Calculated properties

AM05 run on VTi2Hf2N5 in R-3m, #166 finished: density of states within about 0.4 eV of the Fermi level = 0.478 states/eV per atom
optPBE-vdW run on MgHf4Zn5 in P4/mmm, (110) surface, 6.9 Å film finished: density of states within about 0.2 eV of the Fermi level = 0.879 states/eV per atom
MACE-MPA-0 (machine-learned potential) run on Ta2Cr in I4/mmm finished: lowest optical phonon at the zone centre (negative if imaginary) = 127.9 cm⁻¹
DFT (PBEsol) run on Co3FeSc4 in I4/mmm, #139, (100) surface plane, d_slab = 10.8 Å finished: magnetic moment = 0.16 μB per atom
r2SCAN meta-GGA run on CoIrTiSi in F-43m, #216, (110) surface plane, d_slab = 4.2 Å (remark: not the ground state) finished: surface energy = 2.07 J/m²
DFT (PBEsol) run on AlFeRuTa in F-43m, #216 finished: Poisson's ratio (Hill average) = 0.264, longitudinal speed of sound in a polycrystal = 6.208 km/s, transverse speed of sound in a polycrystal = 3.514 km/s, elastic Debye temperature = 488.5 K
DFT (PBEsol) run on Sn2Nb in I4/mcm, #140, (101) surface plane, d_slab = 6.5 Å finished: calculated band gap = 0.00 eV; vs experiment: bulk Sn2Nb (Fddd): band gap 0 eV (a metal, no gap)
HSEsol run on Ta2Pd4Au3 in C2/m finished: density of states within about 0.2 eV of the Fermi level = 0.219 states/eV per atom